DFT results

PBE+D3(BJ) predicts that a (001)-oriented surface of BiSb (bismuth antimonide) [P2/m] (12.8 Å film) (remark: doubtful: it includes the strain energy of another functional's geometry) has a surface energy of 0.51 J m⁻².